First-principles data

## a-InGaZnO4 model prepared by cooling at 270 K/ps, In atom (neighbours O at 2.04, 2.05, 2.11, 2.20 and 2.36 Å; nearest metal Zn at 3.06 Å; 4.36 Å from the defect) at interstitial H (charge 0; as H on metal; nearest metals Zn at 1.8 Å, In at 2.1 Å, In at 2.7 Å, Ga at 3.2 Å and In at 3.5 Å)
r²SCAN results
remark: a learned potential made the glass; the structure isn't a minimum in HSE06; this method's Ga and In couplings were 30 to 70% too small in two measured radicals; the isotropic part lacks core polarization; this form is never the stable one in HSE06
¹¹⁵In isotropic hyperfine coupling constant: -40.7 MHz
principal value of A(¹¹⁵In) with the smallest magnitude: -38.7 MHz
¹¹⁵In hyperfine coupling tensor principal component (intermediate in magnitude): -41.2 MHz
strongest principal hyperfine coupling to the indium-115 nucleus: -42.3 MHz